Calculated properties

Within r2SCAN, IrMn4Ti5 (#123) is found to have a logarithmic volume derivative of the magnetic moment of 5.02 and a bulk modulus of elasticity of 129 GPa. Within r2SCAN, Fe4Mo (#87) is found to have a logarithmic volume derivative of the magnetic moment of 0.90 and a bulk modulus of elasticity of 196 GPa. Within r2SCAN, Rh2NiGe (Fm-3m) is found to have a logarithmic volume derivative of the magnetic moment of 1.08 and a bulk modulus of elasticity of 222 GPa. Within r2SCAN, Ti2V2Mo3 (R-3m) is found to have a logarithmic volume derivative of the magnetic moment of 3.32 and a bulk modulus of elasticity of 175 GPa. Within r2SCAN, Al2CuV (#123) is found to have a logarithmic volume derivative of the magnetic moment of 3.06 and a bulk modulus of elasticity of 125 GPa. FePt3Zn (C2/c) was studied in r2SCAN, where its logarithmic volume derivative of the magnetic moment equals 0.39 and its bulk modulus of elasticity equals 211 GPa. Within r2SCAN, EuGe2Zn2 (#129) is found to have a logarithmic volume derivative of the magnetic moment of 0.02 and a bulk modulus of elasticity of 70.2 GPa. Within r2SCAN+rVV10, K2Mn2C12O12·2H2O (#14) is found to have a logarithmic volume derivative of the magnetic moment of 0.04 and a bulk modulus of elasticity of 39.8 GPa.